Simulation summary

| crystal | symmetry | theory | E_f [eV atom⁻¹] |
|---|---|---|---|
| CsPt2Te3 | R-3m | r²SCAN+rVV10 | -0.68 |
| La2ThTiO7 | Cmcm | HSE06 | -3.57 |